gaseous ZrCl2(O2CH), name: dichloro(formato)zirconium; ωB97M-V//ωB97X-D3(BJ) (remark: not checked against measurements; a ground state's spin is unsure; spin-contaminated); adiabatic electron affinity EA_ad: 1.10 eV